Computed values

Calculations on tetragonal ZnPt5V4 (P4/mmm) with DFT-r2SCAN yield a shear modulus of 118 GPa, a Young's modulus of 299 GPa, a Poisson ratio of 0.27, a density of 14.5 g/cm³, a hydrostatic bulk modulus of 212 GPa and a universal anisotropy index of 0.76. Calculations on tetragonal CoFe4Zr5 (P4/mmm) with DFT-r2SCAN yield a shear modulus of 57.2 GPa, a Young's modulus of 150 GPa, a Poisson ratio of 0.31, a density of 7.57 g/cm³, a hydrostatic bulk modulus of 132 GPa and a universal anisotropy index of 0.69. With DFT-r2SCAN, we obtain for cubic InVNb6 (Pm-3) a shear modulus of 66.9 GPa, a Young's modulus of 177 GPa, a Poisson ratio of 0.32, a density of 8.35 g/cm³, a hydrostatic bulk modulus of 166 GPa and a universal anisotropy index of 0.17. Calculations on tetragonal Zn5AgSc4 (P4/mmm) with DFT-r2SCAN yield a shear modulus of 49.6 GPa, a Young's modulus of 125 GPa, a Poisson ratio of 0.26, a density of 5.73 g/cm³, a hydrostatic bulk modulus of 85.8 GPa and a universal anisotropy index of 1.1. With DFT-r2SCAN, we obtain for tetragonal CeC2O6 (I-42d) a shear modulus of 36.5 GPa, a Young's modulus of 98.2 GPa, a Poisson ratio of 0.35, a density of 4.13 g/cm³, a hydrostatic bulk modulus of 97.9 GPa and a universal anisotropy index of 2.0. With DFT-r2SCAN, we obtain for Sr4Al6O12(SO4) (I-43m) a shear modulus of 44.8 GPa, a Young's modulus of 115 GPa, a Poisson ratio of 0.29, a density of 3.11 g/cm³, a hydrostatic bulk modulus of 91.2 GPa and a universal anisotropy index of 0.52. With r2SCAN+rVV10, we obtain for hexagonal AuPtBa2As2 (P-6m2) a shear modulus of 34.2 GPa, a Young's modulus of 88.1 GPa, a Poisson ratio of 0.29, a density of 8.58 g/cm³, a hydrostatic bulk modulus of 66.9 GPa and a universal anisotropy index of 0.22. Calculations on monoclinic ZrPbTl2Se4 (C2/c) with r2SCAN+rVV10 yield a shear modulus of 23.7 GPa, a Young's modulus of 60.2 GPa, a Poisson ratio of 0.27, a density of 7.56 g/cm³, a hydrostatic bulk modulus of 43.6 GPa and a universal anisotropy index of 1.4.